Calculated properties

With transition-state theory on r2SCAN+rVV10, we obtain for the reaction SiH3CH3(g) → SiH3* + CH3* (dissociative adsorption; SiH3 goes to the Ge atom and CH3 to the Si atom) at the two atoms of one dimer (bare Si and bare Ge) on otherwise H-passivated Si(001)-2×1 surface (2.36 nm² simulation cell) (remark: this method missed its lab check on barriers) a log10 k (s⁻¹) for barrier crossing from the adsorbed state, 800 °C of 5.5 and a log10 k (s⁻¹) for barrier crossing from the adsorbed state, 1000 °C of 6.6.

With transition-state theory on HSE06-D3(BJ)//r2SCAN+rVV10 with a ωB97M-V cluster correction, we obtain for the etch step (*Si)2Si(OH)2 + H2O(g) + H2O(g) → (*Si)Si(OH)3 + *SiH + H2O(g) (H2O breaking the Si-Si back bond, with a second H2O as the proton's relay; once the site has reacted with 1 H2O) on Si(100)-(2×1), with one H on each dimer atom (1.18 nm² cell) (remark: r2SCAN+rVV10 missed its lab check on barriers) a log10 k (k in s⁻¹) at 25 °C, starting from the adsorbed state of -12.4, a log10 k (k in s⁻¹) at 250 °C, starting from the adsorbed state of -2.4 and a log10 k (k in s⁻¹) at 600 °C, starting from the adsorbed state of 2.9.

Calculations on the reaction O-BCl2* + NH3 → O-BCl(NH2)* + HCl (co-reactant's ligand exchange; following O-H* + BCl3 → O-BCl2* + HCl; the grafted B is bonded to one O of the surface) on SiO2(101) surface (α-cristobalite) bearing 4.9 OH/nm² as single silanols (1.63 nm² simulation cell) with transition-state theory on r2SCAN+rVV10 (remark: this method missed its lab check on barriers; the products lie above the transition state) yield a log10 k (s⁻¹) for barrier crossing from the adsorbed state, 100 °C of 0.4, a log10 k (s⁻¹) for barrier crossing from the adsorbed state, 200 °C of 3.1, a log10 k (s⁻¹) for barrier crossing from the adsorbed state, 300 °C of 4.9 and a log10 k (s⁻¹) for barrier crossing from the adsorbed state, 400 °C of 6.2.